DFT results

r2SCAN meta-GGA predicts that tetragonal NaBaAlWO6(1 1 0) surface (P42/mmc) (remark: may be polar) has a surface energy per unit area of 1.13 J/m².
DFT (PBEsol) gives hexagonal TiTa2W2B4C3(10-12) surface (P-6m2) a surface energy per unit area of 3.60 J/m².
r²SCAN+rVV10 predicts that monoclinic TaOI2Cl(4 0 -1) surface (C2/m) has a surface energy per unit area of 0.14 J/m².
r2SCAN meta-GGA predicts that orthorhombic Nb3SiC(1 3 1) surface (Cmcm) has a surface energy per unit area of 2.39 J/m².